Computed values

| crystal | space group | case | method | DOS near E_F (about ±0.4 eV) [states/eV per atom] |
|---|---|---|---|---|
| Mg2Au3Bi | P4/mmm | - | r²SCAN+SOC | 0.374 |
| Zr3Ti3Ge2Si | P31m | Vac_Ti[0] defect, 27-atom cell | r²SCAN | 0.778 |